## La<sub>2</sub>V<sub>2</sub>C<sub>3</sub> [C2/m]
r2SCAN meta-GGA results
E<sub>form</sub>: -0.49 eV/atom

## Cu<sub>4</sub>ZrSnO<sub>6</sub> [Cm]
r2SCAN meta-GGA results
E<sub>form</sub>: -1.33 eV/atom

## In<sub>2</sub>Ge<sub>2</sub>Te<sub>7</sub> [Fd-3m]
GAM results
remark: doubtful: it includes the strain energy of another functional's geometry
E<sub>form</sub>: 0.27 eV/atom

## InAl<sub>2</sub> [P-3m1]
WC results
E<sub>form</sub>: 0.14 eV/atom

## Ca<sub>2</sub>AsN<sub>3</sub> [Cmc2<sub>1</sub>]
MACE-MPA-0 (machine-learned potential) results
E<sub>form</sub>: -0.66 eV/atom

## PtNiGeSi [Pm]
r2SCAN meta-GGA results
E<sub>form</sub>: -0.48 eV/atom

## PdNi4Ag [F-43m]
SevenNet-l3i5 (machine-learned potential) results
E<sub>form</sub>: 0.09 eV/atom

## ZrMn<sub>2</sub>P<sub>2</sub> [I4/mmm]
BLYP results
E<sub>form</sub>: -0.68 eV/atom

## Nb<sub>2</sub>VSe<sub>4</sub>Te<sub>2</sub> [P3m1]
HSE06 hybrid DFT results
remark: doubtful: it includes the strain energy of another functional's geometry
E<sub>form</sub>: -0.83 eV/atom

## V<sub>2</sub>Fe<sub>3</sub>Al [P4/mmm]
PET-OMat-S (machine-learned potential) results
E<sub>form</sub>: -0.29 eV/atom

## Ni<sub>2</sub>Se<sub>3</sub> [R-3]
r2SCAN meta-GGA results
E<sub>form</sub>: -0.32 eV/atom

## P2S7 [P-1]
rev-vdW-DF2 results
E<sub>form</sub>: -0.23 eV/atom

## NbMoCu2Al4 [C2]
HSE06 hybrid DFT results
remark: doubtful: it includes the strain energy of another functional's geometry
E<sub>form</sub>: -0.18 eV/atom

## CaIn<sub>5</sub>O<sub>8</sub> [F-43m]
DFT (PBEsol) results
E<sub>form</sub>: -1.82 eV/atom

## Ni<sub>3</sub>CdAl<sub>2</sub> [P4/mmm]
RPA@r2SCAN results
E<sub>form</sub>: -0.43 eV/atom

## Ni2CuAl5 [P2]
r2SCAN meta-GGA results
E<sub>form</sub>: -0.29 eV/atom

## Pd<sub>2</sub>CuGa [P4/mmm]
RPA@r2SCAN results
E<sub>form</sub>: -0.53 eV/atom

## TaSn4S10 [P-3m1]
rMS-RPBEl results
remark: doubtful: it includes the strain energy of another functional's geometry
E<sub>form</sub>: -0.38 eV/atom

## Y<sub>2</sub>BiSe [Fd-3m]
PET-OMat-S (machine-learned potential) results
E<sub>form</sub>: -1.31 eV/atom

## Pt<sub>3</sub>Al<sub>5</sub> [Cmmm]
DFT-LDA results
remark: doubtful: it includes the strain energy of another functional's geometry
E<sub>form</sub>: -0.75 eV/atom

## Ir<sub>2</sub>BC<sub>3</sub> [Fmm2]
DFT (PBEsol) results
E<sub>form</sub>: 0.33 eV/atom

## V<sub>2</sub>Mn [I4/mmm]
DFT (PBEsol) results
E<sub>form</sub>: -0.26 eV/atom

## rock-salt HgS [Fm-3m]
AM05 results
E<sub>form</sub>: -0.22 eV/atom
observed: HgS (P3121): formation enthalpy = -58.2 kJ/mol (298 K, red form)

## Zr<sub>3</sub>Ti<sub>3</sub>Ta<sub>2</sub>N<sub>2</sub> [Fmmm]
r2SCAN+SOC results
remark: doubtful: it includes the strain energy of another functional's geometry
E<sub>form</sub>: -0.75 eV/atom

## Mg<sub>3</sub>Pt<sub>3</sub>Ga<sub>2</sub> [Immm]
DFT-LDA results
remark: doubtful: it includes the strain energy of another functional's geometry
E<sub>form</sub>: -0.67 eV/atom

## AgInSe<sub>2</sub> (AISe) [Fd-3m]
DFT (PBEsol) results
E<sub>form</sub>: -0.33 eV/atom
observed: AgInSe2 (I-42d): formation enthalpy = -241.8 kJ/mol, or -0.6265 eV/atom

## LaTiCu<sub>2</sub>Ni<sub>2</sub> [P-3m1]
OFR2 results
remark: doubtful: it includes the strain energy of another functional's geometry
E<sub>form</sub>: -0.21 eV/atom

## In2AlBN4 [R3m]
PET-OMAD-S (machine-learned potential) results
E<sub>form</sub>: -0.26 eV/atom

## Nb<sub>3</sub>NiO<sub>8</sub> [Cm]
DFT-LDA results
remark: doubtful: it includes the strain energy of another functional's geometry
E<sub>form</sub>: -2.63 eV/atom

## MgCrIn<sub>4</sub>Se<sub>8</sub> [R3m]
SCAN+rVV10 results
remark: doubtful: it includes the strain energy of another functional's geometry
E<sub>form</sub>: -0.72 eV/atom

## Cu<sub>2</sub>ZnIn<sub>2</sub>S<sub>5</sub> [Cm]
r2SCAN meta-GGA results
remark: doubtful: it includes the strain energy of another functional's geometry
E<sub>form</sub>: -0.70 eV/atom

## Ti<sub>3</sub>NbRu<sub>2</sub> [P4/mmm]
DFT-LDA results
E<sub>form</sub>: -0.51 eV/atom